DFT results

Crystal, Symmetry, Theory, Result
intermetallic TiMnPtAl, F-43m, r2SCAN meta-GGA, maximum longitudinal piezoelectric modulus e 1.65 C/m²; longitudinal piezoelectric d constant maximised over direction 6.5 pC/N; largest shear piezoelectric modulus d 11.3 pC/N; magnitude of the hydrostatic piezoelectric strain constant 0.0 pC/N; maximum g33 over all directions 15.8 mV m/N; highest electromechanical coupling constant K² (thickness mode) 1.8 %
swedenborgite (Be4NaSbO7), -, r2SCAN meta-GGA, maximum longitudinal piezoelectric modulus e 0.26 C/m²; longitudinal piezoelectric d constant maximised over direction 0.9 pC/N; largest shear piezoelectric modulus d 1.3 pC/N; magnitude of the hydrostatic piezoelectric strain constant 0.0 pC/N; maximum g33 over all directions 10.4 mV m/N; highest electromechanical coupling constant K² (thickness mode) 0.2 %
ordered BeSiAs0.5P1.5, C2, r2SCAN meta-GGA, maximum longitudinal piezoelectric modulus e 0.22 C/m²; longitudinal piezoelectric d constant maximised over direction 1.2 pC/N; largest shear piezoelectric modulus d 2.0 pC/N; magnitude of the hydrostatic piezoelectric strain constant 0.3 pC/N; maximum g33 over all directions 13.4 mV m/N; highest electromechanical coupling constant K² (thickness mode) 0.3 %
Ga2ZnSeS3, P1, r2SCAN meta-GGA, maximum longitudinal piezoelectric modulus e 0.18 C/m²; longitudinal piezoelectric d constant maximised over direction 1.9 pC/N; largest shear piezoelectric modulus d 3.0 pC/N; magnitude of the hydrostatic piezoelectric strain constant 0.3 pC/N; maximum g33 over all directions 25.0 mV m/N; highest electromechanical coupling constant K² (thickness mode) 0.4 %
silver niobium telluride Ag3NbTe4, P-43m, r2SCAN+rVV10 and r2SCAN, maximum longitudinal piezoelectric modulus e 0.13 C/m²; longitudinal piezoelectric d constant maximised over direction 7.5 pC/N; largest shear piezoelectric modulus d 13.0 pC/N; magnitude of the hydrostatic piezoelectric strain constant 0.0 pC/N; maximum g33 over all directions 108 mV m/N; highest electromechanical coupling constant K² (thickness mode) 0.7 %
Sr7H12Cl2, P-6, r2SCAN meta-GGA, maximum longitudinal piezoelectric modulus e 0.12 C/m²; longitudinal piezoelectric d constant maximised over direction 2.1 pC/N; largest shear piezoelectric modulus d 4.3 pC/N; magnitude of the hydrostatic piezoelectric strain constant 0.0 pC/N; maximum g33 over all directions 26.1 mV m/N; highest electromechanical coupling constant K² (thickness mode) 0.2 %
MgGa2Te2Se2, C2, r2SCAN+rVV10 and r2SCAN, maximum longitudinal piezoelectric modulus e 0.15 C/m²; longitudinal piezoelectric d constant maximised over direction 2.6 pC/N; largest shear piezoelectric modulus d 5.7 pC/N; magnitude of the hydrostatic piezoelectric strain constant 0.1 pC/N; maximum g33 over all directions 31.2 mV m/N; highest electromechanical coupling constant K² (thickness mode) 0.4 %
aluminum telluride Al7Te10, R32, r2SCAN+rVV10 and r2SCAN, maximum longitudinal piezoelectric modulus e 0.05 C/m²; longitudinal piezoelectric d constant maximised over direction 1.5 pC/N; largest shear piezoelectric modulus d 3.1 pC/N; magnitude of the hydrostatic piezoelectric strain constant 0.0 pC/N; maximum g33 over all directions 19.1 mV m/N; highest electromechanical coupling constant K² (thickness mode) 0.1 %
europium gallium oxide Eu3GaO6, Cmc21, r2SCAN and HSE06, maximum longitudinal piezoelectric modulus e 0.05 C/m²; longitudinal piezoelectric d constant maximised over direction 1.0 pC/N; largest shear piezoelectric modulus d 3.2 pC/N; magnitude of the hydrostatic piezoelectric strain constant 1.2 pC/N; maximum g33 over all directions 8.8 mV m/N; highest electromechanical coupling constant K² (thickness mode) 0.0 %
ordered CuAlSe0.5S1.5, C2, r2SCAN meta-GGA, maximum longitudinal piezoelectric modulus e 0.16 C/m²; longitudinal piezoelectric d constant maximised over direction 1.5 pC/N; largest shear piezoelectric modulus d 2.5 pC/N; magnitude of the hydrostatic piezoelectric strain constant 0.4 pC/N; maximum g33 over all directions 20.9 mV m/N; highest electromechanical coupling constant K² (thickness mode) 0.2 %
rhombohedral BaTiO3, R3m, r2SCAN meta-GGA, maximum longitudinal piezoelectric modulus e 5.96 C/m²; longitudinal piezoelectric d constant maximised over direction 164 pC/N; largest shear piezoelectric modulus d 330 pC/N; magnitude of the hydrostatic piezoelectric strain constant 23.6 pC/N; maximum g33 over all directions 122 mV m/N; highest electromechanical coupling constant K² (thickness mode) 44.4 %
Ba3InRuIrO9, P63mc, r2SCAN and HSE06, "maximum longitudinal piezoelectric modulus e 0.19 C/m²; magnitude of the hydrostatic piezoelectric strain constant 0.1 pC/N; highest electromechanical coupling constant K² (thickness mode) 0.1 %; maximum e31,f of a clamped film 0.52 C/m²; highest piezoelectric harvester figure of merit 1.4 GPa"
silver scandium indium sulfide Ag2ScInS4, I-4, r2SCAN meta-GGA, maximum longitudinal piezoelectric modulus e 0.29 C/m²; longitudinal piezoelectric d constant maximised over direction 9.0 pC/N; largest shear piezoelectric modulus d 17.5 pC/N; magnitude of the hydrostatic piezoelectric strain constant 0.0 pC/N; maximum g33 over all directions 106 mV m/N; highest electromechanical coupling constant K² (thickness mode) 1.2 %
strontium lanthanum telluride SrLa2Te4, I-42d, r2SCAN+rVV10 and r2SCAN, maximum longitudinal piezoelectric modulus e 0.28 C/m²; longitudinal piezoelectric d constant maximised over direction 6.1 pC/N; largest shear piezoelectric modulus d 11.2 pC/N; magnitude of the hydrostatic piezoelectric strain constant 0.0 pC/N; maximum g33 over all directions 35.7 mV m/N; highest electromechanical coupling constant K² (thickness mode) 0.6 %
FeRhTeO6, P42nm, r2SCAN+U and HSE06, maximum longitudinal piezoelectric modulus e 0.51 C/m²; longitudinal piezoelectric d constant maximised over direction 2.1 pC/N; largest shear piezoelectric modulus d 3.5 pC/N; magnitude of the hydrostatic piezoelectric strain constant 0.8 pC/N; maximum g33 over all directions 18.8 mV m/N; highest electromechanical coupling constant K² (thickness mode) 0.5 %
Sr2LaNbN4, Pmn21, r2SCAN meta-GGA, maximum longitudinal piezoelectric modulus e 1.75 C/m²; longitudinal piezoelectric d constant maximised over direction 63.1 pC/N; largest shear piezoelectric modulus d 72.3 pC/N; magnitude of the hydrostatic piezoelectric strain constant 17.5 pC/N; maximum g33 over all directions 218 mV m/N; highest electromechanical coupling constant K² (thickness mode) 19.7 %
gallium tin oxide Ga4SnO7, Pmn21, r2SCAN meta-GGA, maximum longitudinal piezoelectric modulus e 1.02 C/m²; longitudinal piezoelectric d constant maximised over direction 15.3 pC/N; largest shear piezoelectric modulus d 14.6 pC/N; magnitude of the hydrostatic piezoelectric strain constant 14.4 pC/N; maximum g33 over all directions 204 mV m/N; highest electromechanical coupling constant K² (thickness mode) 20.5 %
ordered Cd0.5Zn0.5SiP2, I-4, r2SCAN meta-GGA, maximum longitudinal piezoelectric modulus e 0.03 C/m²; longitudinal piezoelectric d constant maximised over direction 0.2 pC/N; largest shear piezoelectric modulus d 1.2 pC/N; magnitude of the hydrostatic piezoelectric strain constant 0.0 pC/N; maximum g33 over all directions 2.3 mV m/N; highest electromechanical coupling constant K² (thickness mode) 0.0 %
half-Heusler SnAuEr, F-43m, r2SCAN meta-GGA, maximum longitudinal piezoelectric modulus e 0.45 C/m²; longitudinal piezoelectric d constant maximised over direction 4.1 pC/N; largest shear piezoelectric modulus d 7.1 pC/N; magnitude of the hydrostatic piezoelectric strain constant 0.0 pC/N; maximum g33 over all directions 22.3 mV m/N; highest electromechanical coupling constant K² (thickness mode) 0.7 %
gamma-AlBaF5, -, r2SCAN meta-GGA, maximum longitudinal piezoelectric modulus e 0.69 C/m²; longitudinal piezoelectric d constant maximised over direction 17.2 pC/N; largest shear piezoelectric modulus d 24.9 pC/N; magnitude of the hydrostatic piezoelectric strain constant 8.8 pC/N; maximum g33 over all directions 167 mV m/N; highest electromechanical coupling constant K² (thickness mode) 7.6 %